r²SCAN predicts that orthorhombic RhFeB [Cmcm] has a maximum local moment m_max of 2.38 μB, a magnetic polarization J of 1.12 T, an absolute spin polarisation at the Fermi level of 41 % and an energy by which FM order is favored over the best competing order of 23.9 meV per magnetic atom. rev-vdW-DF2 predicts that rhombohedral Bi2TlTe4 [R-3m] has a magnetization M of 0.00 Bohr magnetons per atom. r²SCAN predicts that the (0001) surface of CuS [R-3m] has a work function Φ of 3.86 eV. r²SCAN predicts that tetragonal In2Mn5N5 [I4/mmm] has a maximum local moment m_max of 3.39 μB, a magnetic polarization J of 0.00 T, an absolute spin polarisation at the Fermi level of 0.00 % and an energy by which FM order is favored over the best competing order of -94 meV per magnetic atom. r²SCAN gives hexagonal Os2B [P6_3/mmc] a calculated density of 18.68 g cm⁻³, a cohesive energy of 7.54 eV per atom and a density of states at the Fermi energy of 0.397 per eV per atom. r²SCAN predicts that V3O7 [C2] has a cell volume per atom of 11.0 Å3/atom. HSE predicts that orthorhombic Zn2HgS3 [Fdd2] has an enthalpy of formation of -0.72 eV per atom. r²SCAN predicts that the (0001) facet of trigonal Hf6C2N5 [P-3m1] has a r²SCAN adsorption energy E_ads of molecularly adsorbed H2O of -0.32 eV. r²SCAN predicts that pyrite-type GeN2 has an electron DOS mass of 2.20 m_0, a density of states effective mass of holes mdh of 2.22 m_0, a minimum CB to CB+1 separation ΔE_min around the CBM of 1.09 eV, an electron effective mass in the lightest direction of 0.55 m_0, an electron effective mass in the heaviest direction of 0.55 m_0 and an energy separation between the CBM and the opposite-spin conduction band edge of 0.00 eV. r²SCAN predicts that orthorhombic Pt2LaBaSi6 [Amm2] has a bulk elastic modulus of 111 GPa. r2SCAN+rVV10 predicts that triclinic Mo6MgBaS8 [P1] has a cell volume per atom of 19.3 Å3/atom. r2SCAN+rVV10 predicts that the (010) facet of orthorhombic Cd7Zn2OHSe2S6Cl [Cmc2_1] has an electron affinity (semilocal DFT) of 5.56 eV and a semi-local DFT ionization potential (IP) of 6.88 eV. the study of a defect (r2SCAN+rVV10, against HSE06's band edges) gives Zn on Ga's site in Ag2Ga2Te3Se [C2] a defect formation energy E_f (EF at midgap, most favorable chemical potentials) of 0.42 eV. G0W0@r2SCAN (with r2SCAN's spin-orbit coupling added) predicts that trigonal Sr4Te3Cl2 [P-3m1] has a calculated direct bandgap Eg,dir (G0W0 with SOC) of 4.28 eV and a calculated energy difference between the lowest direct and fundamental quasiparticle gaps (G₀W₀ including spin–orbit coupling) of 0.77 eV. r2SCAN+rVV10 predicts that monoclinic GaBa4KAs2Te3 [P2_1/c] has a bulk elastic modulus of 29 GPa. r2SCAN+rVV10 predicts that tetragonal In3RbAs2Te2 [I-4m2] has a cell volume per atom of 32.6 Å3/atom. r²SCAN gives the neutral Vac_N defect in trigonal VAl38N39 [P31m] (N-rich) a formation enthalpy of 4.75 eV. r²SCAN gives triclinic IrCo6CrAs24 [P-1] a cell volume per atom of 17.9 Å3/atom. r2SCAN+rVV10 predicts that orthorhombic AuNaK2 [Cmcm] has an enthalpy of formation of -0.11 eV per atom. r²SCAN gives rhombohedral YTlSe2 [R-3m] a calculated density of 6.43 g cm⁻³, a decomposition energy ΔEd (compound minus competing phases) of -48 meV per atom and a cohesive energy of 4.43 eV per atom. Experimentally, YTlSe2 (monoclinic) has a density of 6.34 g/cm³ (X-ray). r²SCAN gives the (100) facet of cubic TaTi3N4 [Pm-3m] (remark: on the TiTaN2 side of (100), O next to Ta, H to N) a final-state energy for H2O dissociation onto adjacent sites (r2SCAN) of -0.82 eV. r²SCAN predicts that the (102) surface of Mg2TeS [I-42d] has an E_vac − E_VBM of 6.01 eV. HSE gives Ta2VO6 [I41/amd] a calculated density of 7.47 g cm⁻³ and a decomposition energy ΔEd (compound minus competing phases) of 92 meV per atom. r²SCAN predicts that cubic ZnRu4Si3 [Im-3m] has a calculated density of 9.19 g cm⁻³, a decomposition energy ΔEd (compound minus competing phases) of 38 meV per atom, a cohesive energy of 5.58 eV per atom and a density of states at the Fermi energy of 0.45 per eV per atom.